Calculated properties

Compound  Space group  Case  Theory  Remark  Result
Ni$_{5}$Pt$_{3}$  Cmmm  -  r2SCAN + SOC  -  magnetic anisotropy constant K 0.13 MJ/m³; magneto-crystalline anisotropy energy E$_{MCA}$ 0.016 meV per magnetic atom
C2H3K2O5P  P21/c  at 300 K  r2SCAN+rVV10  -  percentage share of four-phonon interactions in the scattering of heat-conducting phonons 12; coherence contribution to lattice thermal conductivity in percent 41
antiperovskite Mn$_{3}$ZnN  -  neutral zinc-site vacancy, Zn-rich growth conditions  r2SCAN meta-GGA  -  formation energy of the unrelaxed defect 2.03 eV
NiIrCu$_{2}$  P4mm  -  r2SCAN meta-GGA  -  Ir NQCC (absolute value) 45.3 MHz; highest pure quadrupole resonance frequency of iridium 22.6 MHz
V$_{2}$Os$_{2}$Al  I4/mmm  Mössbauer signal from 189Os nuclei  r2SCAN meta-GGA  -  signed quadrupole coupling constant (QCC) of Os -2.77 mm/s; EFG V$_{zz}$ (Os) -3.90 ×10²¹ V/m²; asymmetry parameter of the electric field gradient at Os 0.00
BABF  P$\bar{6}$2c  substitutional lanthanum on the barium site, growth conditions most conducive to defect formation  r2SCAN with HSE06 band edges  further charges may be stable  charge-state +1 formation energy (E$_{F}$ at the VB maximum) -3.99 eV; charge-state 0 formation energy (E$_{F}$ at the VB maximum) 3.20 eV; charge-state -1 formation energy (E$_{F}$ at the VB maximum) 10.27 eV; charge-state -2 formation energy (E$_{F}$ at the VB maximum) 18.15 eV; charge-state -3 formation energy (E$_{F}$ at the VB maximum) 25.95 eV
TiMnSn  P6$_{3}$/mmc  -  r2SCAN + SOC  -  orbital moment of Mn for c-axis magnetisation 0.022 Bohr magnetons; Ti orbital magnetic moment (spin quantization axis along a) -0.025 Bohr magnetons; Mn orbital magnetic moment (spin quantization axis along a) 0.020 Bohr magnetons
BaCa$_{2}$VF$_{8}$  P2/m  -  r2SCAN + SOC  -  orbital moment per V atom for M ∥ [1 0 −0.27] -0.032 Bohr magnetons
AuNb$_{4}$Te$_{8}$  R$\bar{3}$m  Mössbauer signal from 197Au nuclei  r2SCAN+rVV10  -  Mössbauer quadrupole splitting of gold -0.17 mm/s; EFG V$_{zz}$ (Au) -1.60 ×10²¹ V/m²; asymmetry parameter of the electric field gradient at Au 0.00
MnCrF$_{5}$  C2/c  -  r2SCAN + SOC  -  orbital moment per Cr atom for M ∥ [−0.08 0 1] -0.024 Bohr magnetons
scheelite scandium vanadate  -  substitutional iron on the scandium site  HSE06 hybrid DFT  further charges may be stable  (3+/0) charge transition level above the VBM 0.51 eV; (3+/0) charge transition level below the CBM 3.46 eV
LaPtAuSn2  P4/nmm  197Au Mössbauer spectrum  r2SCAN meta-GGA  -  Mössbauer quadrupole splitting of gold -1.58 mm/s; EFG V$_{zz}$ (Au) -14.9 ×10²¹ V/m²; asymmetry parameter of the electric field gradient at Au 0.00
NaSr$_{2}$IrO$_{6}$  P2$_{1}$/c  -  r2SCAN meta-GGA  -  EFG V$_{zz}$ (Ir) -19.2 ×10²¹ V/m²; asymmetry parameter of the electric field gradient at Ir 0.16; Ir NQCC (absolute value) 379 MHz; highest pure quadrupole resonance frequency of iridium 191 MHz
LaAuZn$_{2}$Al  Imm2  -  r2SCAN meta-GGA  -  EFG V$_{zz}$ (Au) 7.27 ×10²¹ V/m²; asymmetry parameter of the electric field gradient at Au 0.35
kermesite (Sb2OS2)  P-1  S on Sb's site, site 2i at 0.01 0.16 0.13  r2SCAN+rVV10 with HSE06 band edges  -  (+/-) charge transition level below the CBM 0.41 eV
Th2Se5  Pbcn  on the r2SCAN structure  G0W0@PBE  -  calculated minimum direct band gap 1.40 eV